DFT results

We ran DFT (r2SCAN) on SrTiF6 (Fm-3m) and found that its density is 2.63 g/cm³, its energy above competing phases is 14 meV/atom and its cohesive energy is 5.36 eV/atom.

We ran r²SCAN+rVV10 on KPb2BiSe2S2 (R-3m) and found that its density is 6.48 g/cm³, its energy above competing phases is 10 meV/atom and its cohesive energy is 3.45 eV/atom.

When umangite (Cu<sub>3</sub>Se<sub>2</sub>) is calculated with DFT (r2SCAN), the density is 6.69 g/cm³, the energy above competing phases is -30 meV/atom, the cohesive energy is 3.54 eV/atom and the states at Fermi level is 0.78 per eV per atom. Experimentally, it has a density of 6.604 g/cm³ (umangite, X-ray density).

When Cs<sub>7</sub>Ga<sub>9</sub>S<sub>16</sub> (No. 3) is calculated with r²SCAN+rVV10, the density is 3.62 g/cm³, the energy above competing phases is 68 meV/atom and the cohesive energy is 3.71 eV/atom.

When Hf<sub>10</sub>C<sub>6</sub>As<sub>5</sub> (No. 194) is calculated with DFT (r2SCAN), the density is 11.53 g/cm³, the energy above competing phases is 69 meV/atom, the cohesive energy is 6.89 eV/atom and the states at Fermi level is 0.25 per eV per atom.

We ran r²SCAN+rVV10 on MgSnN<sub>2</sub> (No. 227) and found that its density is 6.38 g/cm³, its energy above competing phases is 38 meV/atom and its cohesive energy is 4.24 eV/atom.

We ran DFT (r2SCAN) on La<sub>2</sub>MgGeO<sub>6</sub> (No. 225) and found that its density is 6.76 g/cm³ and its cohesive energy is 6.14 eV/atom.

We ran DFT (r2SCAN) on LiZrPd (No. 129) and found that its density is 6.46 g/cm³, its energy above competing phases is -13 meV/atom, its cohesive energy is 4.25 eV/atom and its states at Fermi level is 0.39 per eV per atom.

When Ca<sub>3</sub>O(CO<sub>4</sub>) (No. 62) is calculated with DFT (r2SCAN), the density is 3.51 g/cm³ and the cohesive energy is 5.83 eV/atom.

When SrNiO3 (Pbca) is calculated with r²SCAN+U, the density is 5.36 g/cm³ and the energy above competing phases is -48 meV/atom.

When PtZn<sub>3</sub> (No. 8) is calculated with DFT (r2SCAN), the density is 11.31 g/cm³, the energy above competing phases is 13 meV/atom, the cohesive energy is 2.95 eV/atom and the states at Fermi level is 0.27 per eV per atom.

We ran DFT (r2SCAN) on RbBe<sub>2</sub>(BO<sub>3</sub>)F<sub>2</sub> (No. 155) and found that its density is 2.96 g/cm³, its energy above competing phases is -31 meV/atom and its cohesive energy is 5.80 eV/atom.

When BaZn<sub>3</sub>Al<sub>2</sub> (No. 63) is calculated with DFT (r2SCAN), the density is 5.26 g/cm³, the energy above competing phases is 38 meV/atom, the cohesive energy is 2.51 eV/atom and the states at Fermi level is 0.17 per eV per atom.

When TlSi<sub>15</sub>As (No. 156) is calculated with DFT (r2SCAN), the density is 3.19 g/cm³, the energy above competing phases is 41 meV/atom, the cohesive energy is 4.38 eV/atom and the states at Fermi level is 0.05 per eV per atom.

When Ta<sub>4</sub>Nb<sub>4</sub>NiBeSi<sub>2</sub> (No. 75) is calculated with DFT (r2SCAN), the density is 10.74 g/cm³, the energy above competing phases is 73 meV/atom, the cohesive energy is 6.69 eV/atom and the states at Fermi level is 0.78 per eV per atom.

We ran DFT-PBEsol on AcRhAsO (No. 129) and found that its density is 9.24 g/cm³ and its states at Fermi level is 0.59 per eV per atom.

We ran DFT (r2SCAN) on TlCa<sub>5</sub>Ge<sub>9</sub>O<sub>24</sub> (No. 1) and found that its density is 5.20 g/cm³, its energy above competing phases is 44 meV/atom and its cohesive energy is 5.16 eV/atom.

When Al<sub>8</sub>Sb<sub>2</sub>Te<sub>9</sub> (No. 4) is calculated with DFT (r2SCAN), the density is 4.42 g/cm³, the energy above competing phases is 35 meV/atom and the cohesive energy is 3.32 eV/atom.

We ran r²SCAN+rVV10 on half-Heusler MgPtSb and found that its density is 9.19 g/cm³, its energy above competing phases is -92 meV/atom, its cohesive energy is 4.34 eV/atom and its states at Fermi level is 0.40 per eV per atom.

When Mg2CdZnSe4 (I-42m) is calculated with r²SCAN+rVV10, the density is 4.39 g/cm³, the energy above competing phases is 20 meV/atom and the cohesive energy is 3.29 eV/atom.

We ran HSEsol on Mg13Zn13In2Te14Se14 (R3) and found that its density is 4.61 g/cm³ and its energy above competing phases is 68 meV/atom.

When Hg4ZnTe5 (R3m) is calculated with r²SCAN+rVV10, the density is 7.49 g/cm³, the energy above competing phases is 14 meV/atom, the cohesive energy is 1.94 eV/atom and the states at Fermi level is 0.00 per eV per atom.

We ran r²SCAN+rVV10 on CsKPtTe2S (P21/m) and found that its density is 5.45 g/cm³ and its cohesive energy is 3.53 eV/atom.

We ran r²SCAN+U on Co<sub>8</sub>(IO<sub>3</sub>)(SO<sub>4</sub>)<sub>7</sub>F (No. 6) and found that its density is 3.95 g/cm³.

When Ca<sub>6</sub>MgGa<sub>5</sub> (No. 65) is calculated with DFT (r2SCAN), the density is 3.38 g/cm³, the energy above competing phases is 58 meV/atom, the cohesive energy is 2.79 eV/atom and the states at Fermi level is 0.47 per eV per atom.

When MgScHf<sub>3</sub>TiTa<sub>2</sub>N<sub>10</sub> (No. 8) is calculated with DFT (r2SCAN), the density is 9.47 g/cm³, the cohesive energy is 6.84 eV/atom and the states at Fermi level is 0.067 per eV per atom.

When Mg4HfSn4GeF30 (P1) is calculated with DFT (r2SCAN), the density is 4.15 g/cm³, the energy above competing phases is 37 meV/atom and the cohesive energy is 4.60 eV/atom.

When NiHf<sub>3</sub>S<sub>6</sub> (No. 62) is calculated with DFT (r2SCAN), the density is 6.55 g/cm³, the energy above competing phases is 28 meV/atom and the cohesive energy is 5.74 eV/atom.

When Cs<sub>2</sub>Au (No. 136) is calculated with DFT (r2SCAN), the density is 3.90 g/cm³ and the cohesive energy is 1.81 eV/atom.

We ran DFT (r2SCAN) on Zr<sub>2</sub>Ti<sub>5</sub>Al<sub>13</sub> (No. 123) and found that its density is 3.90 g/cm³, its energy above competing phases is 91 meV/atom, its cohesive energy is 4.49 eV/atom and its states at Fermi level is 0.50 per eV per atom.

When orthorhombic InS is calculated with r²SCAN+rVV10, the density is 5.13 g/cm³, the energy above competing phases is -35 meV/atom and the cohesive energy is 3.55 eV/atom. In experiments on InS (Pnnm), the density is 5.18 g/cm³.

We ran r²SCAN+rVV10 on YInTe<sub>2</sub> (No. 166) and found that its density is 5.70 g/cm³, its energy above competing phases is 17 meV/atom and its cohesive energy is 4.13 eV/atom.